DFT results

Al$_7$P$_6$Sb (Cm) by MS2 -> calculated smallest valence-to-conduction band gap at the same k-point 0.867 eV
CdHg$_3$S$_2$Se$_2$ (Cmm2), in the Hg$_3$ZnS$_2$Se$_2$ lattice by B1WC (remark: doubtful: the gap is so narrow that the bands may be crossed or inverted) -> calculated smallest valence-to-conduction band gap at the same k-point 0.144 eV